Computed values

r2SCAN+U+rVV10 run on V2O3(OH)2 (space group C2/m) finished: width of the fully spin-polarized energy window below the VBM = 1.32 eV, E_CBM(opposite spin) − E_CBM = 0.84 eV